Calculated properties

r2SCAN predicts that the bcc Mo(110)/melt-quenched Ti2ON/bcc Mo(110) junction with a Ti2ON thickness of about 10 Å (3-sample average of small cells, stacking order bottom to top, parallel close-packed rows) (remark: this method missed its lab check; a learned potential made the glass) has a rigid-separation work at the weakest cleavage plane of 4.25 J/m^2 and a work of separation after relaxation at the weakest rigid cleavage plane of 3.22 J/m^2.